Task: estimate the r²SCAN+rVV10 result for KInS2 (I-42d).
Answer: ρ 3.24 g/cc and E_coh 3.56 eV atom⁻¹

Q: What does r²SCAN+rVV10 give for KCoAs (P4/nmm)?
A: The ρ is 3.79 g/cc, the formation energy ΔEcp relative to the most competing phases is 82 meV per atom, the E_coh is 3.30 eV atom⁻¹ and the DOS(EF) is 0.60 per eV per atom.